formula & space group & case & functional & remark & result \\
\hline
baddeleyite-type HfO$_{2}$ & - & Ti-H pair ($\mathrm{Ti_{Hf}}$–$\mathrm{H_{i}}$), charge 0, spin 1/2, about C1 symmetry, nucleus: H with 1 O at 0.99 Å and 1 Ti at 2.20 Å, part of the defect, 2.2 Å from the atom with the most spin & HSE06 hybrid DFT & - & isotropic ¹H HFCC a$_{iso}$ 5.30 MHz; ¹H dipolar hyperfine coupling T (A∥ = a$_{iso}$ + 2T) 7.49 MHz; Voronoi spin population of the atom 0.013 electrons; net s-electron spin within the atom's projector augmented-wave sphere 0.001 electrons \\
4H-SiC & P63mc & N on C's site next to interstitial H, 4H polytype, charge +1, spin 1/2, on the quasi-cubic site of C, about Cs symmetry, nucleus: H with 3 Si at 1.92 to 2.00 Å and 3 C at 2.06 to 2.12 Å, part of the defect and with the most spin & PBEsol on HSE06 geometries & this charge is never the stable one & isotropic ¹H HFCC a$_{iso}$ 826 MHz; ¹H dipolar hyperfine coupling T (A∥ = a$_{iso}$ + 2T) 2.10 MHz; Voronoi spin population of the atom 0.395 electrons \\
alpha-Al$_{2}$O$_{3}$ & R$\bar{3}$c, no. 167 & Mg-H pair ($\mathrm{Mg_{Al}}$–$\mathrm{H_{i}}$), charge -1, spin 1/2, about C3 symmetry, nucleus: H with 1 Mg at 1.90 Å, 1 Al at 1.91 Å and 6 O at 2.03 to 2.10 Å, part of the defect and with the most spin & r2SCAN on HSE06 geometries & this charge is never the stable one & isotropic ¹H HFCC a$_{iso}$ 1454 MHz; ¹H dipolar hyperfine coupling T (A∥ = a$_{iso}$ + 2T) 7.96 MHz; Voronoi spin population of the atom 0.668 electrons \\
Si2N2O & Cmc21 & O on N's site next to interstitial H, charge -1, spin 1/2, about C1 symmetry, nucleus: H with 1 Si at 1.47 Å, part of the defect, 2.75 Å from the atom with the most spin & HSE06 hybrid DFT & this charge is never the stable one & isotropic ¹H HFCC a$_{iso}$ 63.3 MHz; ¹H dipolar hyperfine coupling T (A∥ = a$_{iso}$ + 2T) 4.03 MHz; Voronoi spin population of the atom 0.084 electrons; net s-electron spin within the atom's projector augmented-wave sphere 0.016 electrons; integrated p spin density inside the atomic PAW sphere 0.001 electrons \\
beta-Si$_{3}$N$_{4}$ & P6$_{3}$/m, no. 176 & vacancy-H pair ($\mathrm{Vac_{N}}$–$\mathrm{H_{i}}$), charge -1, spin 1/2, on the N site with 3 Si at a mean 1.74 Å, about C1 symmetry, nucleus: H with 2 Si at 1.58 to 1.71 Å, part of the defect, 1.58 Å from the atom with the most spin & DD-PBE0 on HSE06 geometries & this charge is never the stable one & isotropic ¹H HFCC a$_{iso}$ 21.3 MHz; ¹H dipolar hyperfine coupling T (A∥ = a$_{iso}$ + 2T) -7.05 MHz; Voronoi spin population of the atom 0.085 electrons \\
alpha-quartz SiO$_{2}$ & - & B-H pair ($\mathrm{B_{Si}}$–$\mathrm{H_{i}}$), charge +1, spin 1/2, about C1 symmetry, nucleus: H with 1 O at 0.98 Å, part of the defect, 2.92 Å from the atom with the most spin & DD-PBE0 on HSE06 geometries & HSE06, which gave the structure, may spread the hole too far & isotropic ¹H HFCC a$_{iso}$ 0.10 MHz; ¹H dipolar hyperfine coupling T (A∥ = a$_{iso}$ + 2T) 2.52 MHz; Voronoi spin population of the atom -0.001 electrons \\
m-ZrO$_{2}$ & - & F-H pair ($\mathrm{F_{O}}$–$\mathrm{H_{i}}$), charge +1, spin 1/2, on the O site with 3 Zr at a mean 2.09 Å, about C1 symmetry, nucleus: H with 1 O at 0.97 Å and 1 Zr at 2.48 Å, part of the defect, 2.58 Å from the atom with the most spin & PBEsol on HSE06 geometries & this charge is never the stable one & isotropic ¹H HFCC a$_{iso}$ 22.8 MHz; ¹H dipolar hyperfine coupling T (A∥ = a$_{iso}$ + 2T) 1.84 MHz; Voronoi spin population of the atom 0.014 electrons \\
h-BN & P63/mmc & vacancy of B next to interstitial H, at the measured lattice, charge -1, spin 1/2, about C2v symmetry, nucleus: H with 1 N at 1.02 Å, part of the defect, 1.87 Å from the atom with the most spin & HSE06 hybrid DFT & - & isotropic ¹H HFCC a$_{iso}$ 0.79 MHz; ¹H dipolar hyperfine coupling T (A∥ = a$_{iso}$ + 2T) -7.82 MHz; Voronoi spin population of the atom 0.022 electrons; integrated p spin density inside the atomic PAW sphere -0.001 electrons \\